Calculated properties

r2SCAN on HSE06 geometries gives Ta at an interstitial site in zinc-blende GaAs (F-43m) (charge +1, spin 1, about C3v symmetry, nucleus: As with 4 Ga at 2.38 to 2.46 Å, 5.08 Å from the atom with the most spin, mean of 3 alike) a quadrupole coupling constant e²qQ/h of ⁷⁵As of 41.6 MHz and an atomic spin population (Voronoi partitioning) of 0.008 electrons.
PBEsol on HSE06 geometries predicts that a substitutional As impurity at the Si site next to a substitutional B impurity at the C site in 4H-SiC (P6₃mc) (4H polytype, charge +1, spin 1/2, on the quasi-cubic site of C and the quasi-cubic site of Si, about C1 symmetry, nucleus: As with 3 C at 1.93 Å and 1 B at 1.94 Å, part of the defect, 1.94 Å from the atom with the most spin) (remark: probably depends on the cell's size) has a quadrupole coupling constant e²qQ/h of ⁷⁵As of -103 MHz and an atomic spin population (Voronoi partitioning) of 0.002 electrons.